With LAK + Boltzmann transport with a constant mean free path, we obtain for YNi2B2C [I4/mmm] (r2SCAN structure) (remark: the same calculation in r2SCAN missed its lab check) an apparent carrier density from the size of the mean Hall coefficient at 295 K of 2.40 ×10²² cm⁻³ and a Hall mobility at 295 K per nm of mean free path of 2.62 cm²/(V s).

With HSE, we obtain for interstitial H near the interface of Si3N4 with GaN of either polarity (within amorphous Si3N4, 1.8 Å from interface 2, where it meets the (000-1) nitrogen face of GaN, attached to 1 N at charge +1 versus 1 Si at charge -1) (remark: one site in one model; one charge is only metastable; its depth differs with its charge; this method missed its lab check; includes rebonding) a mass-weighted displacement ΔQ between the charge states (+1/-1) of 11.8 amu^½ Å.

Calculations on octafluorocyclobutane adsorbed on Ir(111), with a quarter layer of O in fcc hollows (2×2) (0.98 intact molecules per nm²) with rev-vdW-DF2 (remark: not checked against measurements) yield an adsorption energy (negative if bound) of -0.32 eV.

With ωB97M-V//ωB97X-D3(BJ), we obtain for gaseous Cu(NEtMe) (name: (ethylmethylamido)copper) (remark: not checked against measurements) a vertical ionization energy of 6.88 eV, an adiabatic ionization energy of 6.60 eV, a vertical electron affinity of 0.67 eV, an adiabatic electron affinity of 0.78 eV and an anion vertical detachment energy of 0.86 eV.

Calculations on SiMe3Cl adsorbed on amorphous Al2O3 with 7.2 F per nm² (0.90 intact molecules per nm²) with rev-vdW-DF2//r2SCAN+rVV10 (remark: not checked against measurements; one small patch, and a learned potential made the glass; the surface is metastable, as it has a lower form) yield an adsorption energy (negative if bound) of -0.91 eV.

Calculations on an isolated neutral Ar–Br atom pair (lowest state found, referenced to the free atoms) with scalar-relativistic Hartree-Fock (remark: not checked against measurements) yield an interaction energy (1.8 Å apart) of 8.201 eV, an interaction energy (2 Å apart) of 4.386 eV, an interaction energy (2.2 Å apart) of 2.347 eV, an interaction energy (2.4 Å apart) of 1.255 eV, an interaction energy (2.6 Å apart) of 0.667 eV and an interaction energy (2.8 Å apart) of 0.351 eV.

With r2SCAN+rVV10, we obtain for a free-standing (201) slab of antipolar orthorhombic (Pbca) ZrO2 with 8 cation layers (indexed with a = 10.1 Å, b = 5.3 Å, c = 5.1 Å, coverage of 3 H2O per 75 Å² on each surface) (remark: not checked against measurements) a mean bond length of OH bound to 2 cations (at the surface) of 2.20 Å, a mean Bader charge of OH bound to 2 cations (at the surface) of -0.71 e, a mean bond length of H2O bound to 1 cation (at the surface) of 2.20 Å and a mean Bader charge of H2O bound to 1 cation (at the surface) of 0.01 e.

Calculations on an O atom (bonded to 3 Co of the surface; one of 3 alike) of reacted O3 (split into 3 × O (on Co)) on bare Co(0001) slab (surface coverage 1.19 nm⁻²) with r2SCAN+rVV10 (remark: other products may be lower) yield a shortest bond length O-Co (to the surface) of 1.85 Å, a longest bond length O-Co (to the surface) of 1.86 Å and a height above the adsorbate-free surface's top heavy atom of 1.2 Å.

Calculations on a Ta-for-Al substitution in khatyrkite (CuAl2) with RPBE (remark: not checked against measurements) yield a lowest principal value of the elastic dipole (positive if it expands the crystal) of -0.7 eV, a middle principal value of the elastic dipole (positive if it expands the crystal) of -0.2 eV and a highest principal value of the elastic dipole (positive if it expands the crystal) of 0.5 eV.

With HSE06 ΔSCF on r2SCAN+rVV10 geometries, we obtain for an O atom (in C6H18N3O3Sn; bonded to H and O; donating an H bond to O) of the adsorbed product of the step O-Sn(NMe2)3* + O3 → O-Sn(NMe2)2(NMeCH2-OOOH)* (earlier: Sn(NMe2)4 binds at O-H and loses NMe2 as HNMe2) on α-cristobalite SiO2(101) surface with 4.9 single silanol groups per nm² (surface coverage 0.61 nm⁻²) (remark: not checked against measurements; the product may have lower forms; less sure, as electrons probably drifted into a level that the hole pulls down) a core-level O 1s binding-energy shift (relative to O bonded to O in gaseous O3) of -2.25 eV.

Calculations on interstitial Ru in Si (charge -1, spin 1/2, about D2d symmetry, nucleus: Si with 4 Si at 2.36 Å, 6.09 Å from the atom with the most spin, mean of 8 alike) with HSE (remark: the isotropic part lacks core polarization) yield an isotropic ²⁹Si hyperfine coupling a of 4.38 MHz and an axial ²⁹Si hyperfine coupling b (A∥ = a + 2b) of -0.24 MHz.

With r²SCAN, we obtain for the (102)[010] symmetrical tilt grain boundary in SnO2 with the rutile structure (remark: not checked against measurements) a work of separation of 2.54 J/m².